DFT results

When NH adsorbed on the clean Cu(111) surface (coverage 1.14 × 10¹⁴ cm⁻², molecular state) is calculated with vdW-DF2, the shortest adsorbate–surface N–Cu distance is 1.94 Å.

We ran r2SCAN+rVV10 on NEt3 adsorbed on bare Cu2O(111) (coverage 0.81 per nm², intact) and found that its shortest adsorbate–surface N–Cu distance is 1.98 Å, its largest change in C-N bond length on adsorption is 0.040 Å and its largest change in C-H bond length on adsorption is -0.014 Å.